First-principles data

Within HSE06, zirconium-site magnesium in monoclinic ZrO2 (charge -1, spin 1/2, about C1 symmetry, nucleus: Zr with 7 O at 2.03 to 2.25 Å, 2.2 Å from the atom with the most spin) (remark: this charge is never the stable one) is found to have a quadrupole coupling eQVzz/h of ⁹¹Zr of 16.4 MHz, a field-gradient asymmetry η of 0.66, a net spin on the atom (in its Voronoi cell) of -0.012 electrons, a net s spin on the atom (in its PAW sphere) of -0.002 electrons, a net p spin on the atom (in its PAW sphere) of -0.001 electrons and a net d spin on the atom (in its PAW sphere) of -0.010 electrons.
Within HSE06, interstitial H next to interstitial H in HfZrO4 [Pc] (polar orthorhombic phase, Hf and Zr in alternate (001) planes, charge -1, spin 1/2, about C1 symmetry, nucleus: Zr with 1 H at 2.10 Å and 7 O at 2.10 to 2.37 Å, with the most spin) (remark: not checked against measurements; this charge is never the stable one) is found to have a quadrupole coupling eQVzz/h of ⁹¹Zr of 29.8 MHz and a field-gradient asymmetry η of 0.72.